DFT results

| Compound | System | Theory | Remark | Result |
|---|---|---|---|---|
| SiH$_{3}$-SiH$_{3}$/HF$_{2}$⁻ etch reaction (silicon cluster model, Si-Si bond breaking, aqueous) | 2 further explicit waters, etchant at 1 mol/L, associative path | ωB97M-V/SMD//B3LYP-D4 | this method missed its lab check | Gibbs energy barrier at 25 °C (largest rise from the reactants or any minimum reached first) 92.3 kJ/mol; log10 of the Eyring rate per bond in s⁻¹ (25 °C, 1 mol/L of etchant) -3.4; log10 of the second-order Eyring rate constant per bond in L mol⁻¹ s⁻¹ (25 °C, dilute limit) -3.4 |
| a-GaZnO (Ga:Zn = 1:1) | O atom (bonded to 1 Ga and 3 Zn; 2.56 Å from the defect) at interstitial H (charge -1; as H on metal; nearest metals Zn at 1.7 Å, Zn at 1.8 Å, Zn at 2.3 Å, Zn at 2.4 Å and Zn at 2.7 Å) | HSE06 on r2SCAN geometries | such values missed their lab check; a learned potential made the glass; usually not the lowest form at this charge; includes a lasting rearrangement of the glass | quadrupole coupling C_Q of ¹⁷O 3.47 MHz |
| Al(CH3CH(CH2)CH3)(Me-amd) adsorbed on Al-terminated Ni2Al3(10-11) | Me-amd: N,N'-dimethylacetamidinate | optB88-vdW//rev-vdW-DF2 | the same calculation in rev-vdW-DF2 missed its lab check | formation energy (against Al(s), CH4(g), NH3(g) and H2(g)) 3.12 eV |
| zinc blende BN | complex formed by C on the N site and a N vacancy, charge 0, Cs symmetry, atom: the defect's C, with 4 B as neighbours | RPBE at r2SCAN's lattice | - | single-atom (Einstein) wavenumber (stiffest axis, with all other atoms held) 1050 cm-1 |